{"compound": "bare Mo(110)", "system": "Si(NCO)4 adsorbed on a full inhibitor layer of butanethiol (bound by BuSH → C4H9S* + ½ H2; 5.9 per nm²), 1.54 nm² cell", "method": "r²SCAN+rVV10", "shortest distance from the molecule's C to an inhibitor's H [Å]": 2.59, "height of the precursor's Si above the undisturbed layer's top heavy atom [Å]": 3.4, "net Bader charge of the adsorbed molecule [e]": -0.02}
{"compound": "clean TiN(100)", "system": "Mo(CO)6 adsorbed on a full inhibitor layer of hexanethiol (bound by HexSH → C6H13S* + ½ H2; 5.6 per nm²), less one molecule per cell,, 1.78 nm² periodic slab model", "method": "r²SCAN+rVV10", "shortest distance from the molecule's C to an inhibitor's H [Å]": 2.68, "height of the precursor's Mo above the undisturbed layer's top heavy atom [Å]": 2.2, "net Bader charge of the adsorbed molecule [e]": -0.02}
{"compound": "clean W(110)", "system": "bis(cyclopentadienyl)dimethylhafnium adsorbed on a full inhibitor layer of aniline (bound by aniline → C6H6N* + ½ H2; 2.7 per nm²), less one molecule per cell,, 1.48 nm² periodic slab model", "method": "r²SCAN+rVV10", "shortest distance from the molecule's C to an inhibitor's H [Å]": 2.26, "height of the precursor's Hf above the undisturbed layer's top heavy atom [Å]": 2.9, "net Bader charge of the adsorbed molecule [e]": -0.07}
{"compound": "bare Cu(111)", "system": "tricarbonyl(trimethylenemethane)ruthenium adsorbed on a full inhibitor layer of butanoic acid (bound by nPrCOOH → C4H7O2* + ½ H2; 6.1 per nm²), 1.48 nm² cell", "method": "r²SCAN+rVV10", "shortest distance from the molecule's C to an inhibitor's H [Å]": 2.64, "height of the precursor's Ru above the undisturbed layer's top heavy atom [Å]": 3.2, "net Bader charge of the adsorbed molecule [e]": 0.00}
{"compound": "clean NiAl(110)", "system": "bis(ethylcyclopentadienyl)ruthenium adsorbed on a full inhibitor layer of butanethiol (bound by BuSH → C4H9S* + ½ H2; 6.5 per nm²), less one molecule per cell,, 0.92 nm² periodic slab model", "method": "r²SCAN+rVV10", "remark": "the reference layer relaxed to a lower form", "shortest distance from the molecule's C to an inhibitor's H [Å]": 2.73, "height of the precursor's Ru above the undisturbed layer's top heavy atom [Å]": 2.5, "net Bader charge of the adsorbed molecule [e]": 0.01}